DFT results

Crystal & Space group & Case & Functional & Remark & Result \\
\hline
cesium graphite(10$\bar{1}$0) surface & P6/mmm & 4.3 Å slab & GGA-PBEsol & - & DOS near E$_{F}$ (about ±0.2 eV) 0.205 states/eV per atom \\
Fe$_{3}$Ni(010) surface & Cmmm & 5.8 Å slab & GGA-PBEsol & - & DOS near E$_{F}$ (about ±0.2 eV) 0.915 states/eV per atom; spin polarization around the Fermi energy -53.57 %; largest on-site spin moment 2.743 Bohr magnetons \\
HfTaNbC$_{3}$ & I4mm & - & GGA-PBE & - & DOS near E$_{F}$ (about ±0.2 eV) 0.320 states/eV per atom; Hill-averaged shear modulus G$_{H}$ 204.8 GPa; VRH-averaged elastic modulus E 496.6 GPa; C11 543.8 GPa; C12 203.3 GPa; C13 115.3 GPa \\
WGeSi(110) surface & I4mm & 13.9 Å slab & RPBE & - & DOS near E$_{F}$ (about ±0.2 eV) 0.554 states/eV per atom \\
praseodymium oxyselenide & P$\bar{3}$m1 & - & optB88-vdW+U & - & DOS near E$_{F}$ (about ±0.2 eV) 1.656 states/eV per atom; spin polarization around the Fermi energy 100 %; largest on-site spin moment 1.926 Bohr magnetons \\
distrontium cuprate(100) surface & Immm & 3.6 Å slab & GGA-PBE & - & DOS near E$_{F}$ (about ±0.2 eV) 0.469 states/eV per atom \\
Ti & Fm-3m & (111) surface, 4.7 Å film & vdW-DF-cx & - & DOS near E$_{F}$ (about ±0.2 eV) 2.104 states/eV per atom \\
1T-TaS2 & P-3m1 & - & LDA & - & DOS near E$_{F}$ (about ±0.2 eV) 0.452 states/eV per atom; Fermi velocity averaged over the Fermi surface 5.762 10⁵ m/s \\
diyttrium carbide electride(11$\bar{2}$0) surface & R$\bar{3}$m & 5.4 Å slab & LDA & - & DOS near E$_{F}$ (about ±0.2 eV) 1.211 states/eV per atom \\
TaW & Cmmm & - & GGA-PBE & - & DOS near E$_{F}$ (about ±0.2 eV) 0.717 states/eV per atom; Fermi velocity averaged over the Fermi surface 6.565 10⁵ m/s \\
platinum silicide & - & (010) surface slab, around 7 angstroms thick, outermost platinum swapped out for cobalt & GGA-PBEsol & - & DOS near E$_{F}$ (about ±0.2 eV) 0.621 states/eV per atom; spin polarization around the Fermi energy -14.31 %; largest on-site spin moment 0.140 Bohr magnetons \\
Mg$_{3}$Sc(111) surface & Pm$\bar{3}$m & 5.2 Å slab & r²SCAN & - & DOS near E$_{F}$ (about ±0.2 eV) 1.202 states/eV per atom \\
YCBr & C2/m & - & GGA-PBE & - & DOS near E$_{F}$ (about ±0.2 eV) 0.276 states/eV per atom \\
BaAl4 & I4/mmm & (100) surface, 6.9 Å film & r²SCAN & doubtful & DOS near E$_{F}$ (about ±0.2 eV) 0.607 states/eV per atom \\
AgCuIn$_{6}$ & C2/m & - & GGA-PBE & - & DOS near E$_{F}$ (about ±0.2 eV) 0.413 states/eV per atom \\
hexagonal tungsten carbide(11$\bar{2}$0) surface & P$\bar{6}$m2 & 10.2 Å slab & GGA-PBE & - & DOS near E$_{F}$ (about ±0.2 eV) 0.370 states/eV per atom \\
Ni$_{2}$AsBi(11$\bar{2}$0) surface & P$\bar{6}$m2 & 7.6 Å slab & GGA-PBE & - & DOS near E$_{F}$ (about ±0.2 eV) 0.700 states/eV per atom \\
TiSnS$_{2}$Se$_{2}$ & C2/m & 2D sheet, number of layers: 2 & GGA-PBE & - & DOS near E$_{F}$ (about ±0.2 eV) 0.235 states/eV per atom \\
CoFe & - & (010) film, about 12 Å thick ({110} on the underlying cubic axes), with W for the outermost Fe & GGA-PBEsol & - & DOS near E$_{F}$ (about ±0.2 eV) 1.214 states/eV per atom; spin polarization around the Fermi energy -42.13 %; largest on-site spin moment 2.560 Bohr magnetons \\
CaFe$_{2}$PAs(100) surface & I4mm & 7.8 Å slab & GGA-PBE & doubtful & DOS near E$_{F}$ (about ±0.2 eV) 1.139 states/eV per atom \\
tungsten disilicide & - & (001) surface slab, around 12 angstroms thick, outermost silicon swapped out for arsenic & GGA-PBEsol & - & DOS near E$_{F}$ (about ±0.2 eV) 0.669 states/eV per atom \\
dimolybdenum nitride(11$\bar{2}$0) surface & R$\bar{3}$m & 7.3 Å slab & GGA-PBEsol & - & DOS near E$_{F}$ (about ±0.2 eV) 0.861 states/eV per atom \\
WNb(010) surface & Cmmm & 18.2 Å slab & GGA-PBE & - & DOS near E$_{F}$ (about ±0.2 eV) 0.767 states/eV per atom \\
kotulskite (palladium monotelluride) & P6$_{3}$/mmc & (11$\bar{2}$0) facet, 8.4 Å slab & GGA-PBE & - & DOS near E$_{F}$ (about ±0.2 eV) 0.533 states/eV per atom \\
SrAg$_{2}$AlSb & I4mm & - & GGA-PBE & - & DOS near E$_{F}$ (about ±0.2 eV) 0.279 states/eV per atom \\
MoReSe$_{4}$ & Cm & 2D sheet, 1 monolayer & PBE+D3(BJ) & - & DOS near E$_{F}$ (about ±0.2 eV) 0.429 states/eV per atom \\
TaAl & R-3m & (11-20) surface, 8.8 Å film & GGA-PBEsol & - & DOS near E$_{F}$ (about ±0.2 eV) 0.756 states/eV per atom \\
aluminum diboride(11$\bar{2}$0) surface & P6/mmm & 9.0 Å slab & GGA-PBE & - & DOS near E$_{F}$ (about ±0.2 eV) 0.177 states/eV per atom \\
zirconium carbide & - & (110) surface slab, ≈8-Å-thick layer & GGA-PBEsol & - & DOS near E$_{F}$ (about ±0.2 eV) 0.472 states/eV per atom \\
SrCu$_{2}$Sb$_{2}$ & P4/nmm & - & GGA-PBE & - & DOS near E$_{F}$ (about ±0.2 eV) 0.326 states/eV per atom \\
Al$_{2}$PbGeI$_{2}$ & P3m1 & 2D sheet, 1 monolayer & LDA (VWN) & - & DOS near E$_{F}$ (about ±0.2 eV) 0.340 states/eV per atom \\
thorium hexaboride & Pm$\bar{3}$m & - & r²SCAN & - & DOS near E$_{F}$ (about ±0.2 eV) 0.217 states/eV per atom \\